First-principles data

We ran LDA on HfTa4VC6 in P-3m1 (remark: doubtful: it includes the strain energy of another functional's geometry) and found that its ΔHf is -0.70 eV atom⁻¹. When Pb6S5Se in P-3m1 is calculated with PBEsol, the elastic stiffness coefficient c33 is 84.28 GPa, the elastic stiffness coefficient c44 is 50.13 GPa, the Poisson's ratio (Voigt–Reuss–Hill average) is 0.266, the longitudinal sound velocity vl (polycrystalline) is 3.596 km s⁻¹, the polycrystalline transverse sound velocity is 2.030 km s⁻¹ and the θD from elastic constants is 226.6 K. We ran HSE06+D3 on copper(I) dicyanamide (CuC2N3) in Cmcm (+1% biaxial strain in the (010) plane) and found that its d_max from Cu to its first coordination shell is 1.809 Å and its εzz (z normal to the (010) plane) is -0.916 %. We ran r2SCAN on Pd5ScSi in P4/mmm and found that its density ρ is 9.287 g/cc, its mean nearest-neighbour (NN) spacing is 2.538 Å, its a-axis length is 3.949 Å, its lattice parameter c is 6.939 Å and its average distance from the Pd site to the atoms in its nearest-neighbour shell is 2.669 Å. When Cd3BeTe4 in P-43m is calculated with PBEsol, the V/N is 30.7 Å³ per atom. When MgHg3Se4 in P-43m is calculated with PBEsol, the longitudinal sound velocity vl (polycrystalline) is 3.150 km s⁻¹, the polycrystalline transverse sound velocity is 1.423 km s⁻¹ and the θD from elastic constants is 156.8 K. We ran WC on SnZnMgO4 in Imma (remark: doubtful) and found that its hole effective mass mh* harmonically averaged over directions is 1.506 m₀. We ran HSE06 on WMo3O12 in P4 and found that its computed energy band gap is 1.28 eV. We ran HSE06 on VTlK2Se4 in I-42m (at 1 GPa) and found that its computed lowest direct bandgap is 2.176 eV. When GaInLa in P3m1 is calculated with HSE06, the θD from elastic constants is 286.5 K. When AlGaSb2S6 in R3m is calculated with HSE06+D3(BJ) (remark: without LO-TO splitting), the highest optical phonon frequency at Γ is 408 cm-1. We ran r2SCAN on LiLaCaS3 in C2/m and found that its hole effective mass mh* harmonically averaged over directions is 1.441 m₀. We ran PET-OMat-S (machine-learned potential) on zinc orthogermanate (Zn2GeO4) in I-42m and found that its softest optical mode frequency at q = 0 (negative if unstable) is 130.4 cm-1, its mean phonon thermal conductivity κph at a temperature of 300 K is 17.98 W m⁻¹ K⁻¹, its κL (⊥ c, 300 K) is 15.64 W m⁻¹ K⁻¹, its c-axis κ_lat at 300 K is 22.66 W m⁻¹ K⁻¹ and its direction-averaged lattice contribution to the thermal conductivity at 300 K with every element isotopically pure is 18.83 W m⁻¹ K⁻¹. When BaLaAgS3 in Cmcm (+1.5% uniaxial strain along [001]) is calculated with PBEsol, the strain-induced change in total energy is 1.309 meV/atom and the longitudinal stress in uniaxial tension (+) or compression (−) is 1.100 GPa. When Cd6S5Se in P3m1 is calculated with PBEsol, the compression modulus is 60 GPa. We ran HSE06 on Ag2CuCoCa4N2 in I4/mmm (remark: without LO-TO splitting) and found that its highest optical phonon frequency at Γ is 690 cm-1. We ran PBEsol on ZnRu3 in I4/mmm and found that its V/N is 13.3 Å³ per atom. When GaIn4PAs4 in Imm2 is calculated with r2SCAN+rVV10, the computed lowest direct bandgap is 0.331 eV. When ZnTi5 in P-6m2 is calculated with HSEsol, the computed energy band gap is 0.00 eV. We ran PBEsol on Ag3Ru in P-6m2 and found that its elastic stiffness coefficient c13 is 93.30 GPa, its elastic stiffness coefficient c33 is 241.8 GPa, its elastic stiffness coefficient c44 is 34.96 GPa, its Poisson's ratio (Voigt–Reuss–Hill average) is 0.351, its longitudinal sound velocity vl (polycrystalline) is 4.476 km s⁻¹ and its polycrystalline transverse sound velocity is 2.142 km s⁻¹. We ran PBEsol on AlInN2 in P-4m2 (at 3 GPa) and found that its softest optical mode frequency at q = 0 (negative if unstable) is 201.7 cm-1. When BiZn3Sr3As2H3 in R3 is calculated with r2SCAN, the computed energy band gap is 1.46 eV. We ran PBEsol on Rb2SCl4IBr in I4mm and found that its Hill shear modulus is 6.26 GPa, its Hill-averaged Young's modulus is 16.26 GPa, its Poisson's ratio (Voigt–Reuss–Hill average) is 0.299, its longitudinal sound velocity vl (polycrystalline) is 2.507 km s⁻¹ and its polycrystalline transverse sound velocity is 1.343 km s⁻¹. When InAg3Au2 in P-6m2 is calculated with r2SCAN, the ΔHf is -0.01 eV atom⁻¹. When AgZrGe2 in P4/nmm is calculated with HSE06, the elastic stiffness coefficient c44 is 72.18 GPa, the Poisson's ratio (Voigt–Reuss–Hill average) is 0.263, the longitudinal sound velocity vl (polycrystalline) is 5.060 km s⁻¹, the polycrystalline transverse sound velocity is 2.869 km s⁻¹ and the θD from elastic constants is 362.7 K. When Ir2MnTa in P4/mmm is calculated with HSE06 (remark: doubtful: it relaxed to a cell whose proportions differ from the given one's by over 8%), the net spin moment is 1.00 Bohr magnetons per atom. We ran r2SCAN on Cu6NbTi in P4/mmm and found that its N(E) within ~0.2 eV of EF is 0.520 states/eV per atom. We ran r2SCAN on BaCaZnAs2 in Cmc21 and found that its hole effective mass mh* harmonically averaged over directions is 0.363 m₀. When Sn3Ge3Se3STe2 in Cm is calculated with r2SCAN, the ΔHf is -0.23 eV atom⁻¹. When sulfuric anhydride (SO3) in P2_1/c (+3% biaxial strain in the (010) plane) is calculated with rVV10 (remark: without LO-TO splitting), the highest optical phonon frequency at Γ is 1426 cm-1. We ran PBEsol on Pt3SrSi2 in P6/mmm and found that its elastic stiffness coefficient c44 is 64.06 GPa, its Poisson's ratio (Voigt–Reuss–Hill average) is 0.342, its longitudinal sound velocity vl (polycrystalline) is 4.407 km s⁻¹, its polycrystalline transverse sound velocity is 2.158 km s⁻¹ and its θD from elastic constants is 278.2 K. When Hf3Sr2S8 in C2/m is calculated with PBEsol, the ΔHf is -1.79 eV atom⁻¹.